First-principles data

Crystal; Space group; Functional; Remark; Result
Ca3CdO4; I4/mmm; DFT-r2SCAN; -; atomic volume 14 A^3/atom
Ca₂DyO₆Ta; Pc; DFT-HSE06; 4f levels left out; computed electronic band gap 6.1 eV